Calculated properties

InGaZnO4 (amorphous), Ga atom (bonded to 5 O; to 6 O without the defect; 2.75 Å from the defect) at interstitial H (charge -1; as a hydroxyl; nearest metals Ga at 2.2 Å, Zn at 2.3 Å, Ga at 2.7 Å, Ga at 2.7 Å and In at 3.0 Å) by r²SCAN (remark: not checked against measurements; a learned potential made the glass; metals trap two of the electrons, and in HSE06 such forms are almost never as stable as charge +1; without the cell's charged background, about 0.2 eV higher per unit of positive charge; with the core hole its sign may differ) → initial-state Ga 1s binding energy relative to the average for gallium in the defect-free film 0.11 eV, initial-state Ga 1s core-level binding energy shift relative to the same atom in the defect-free structure 0.09 eV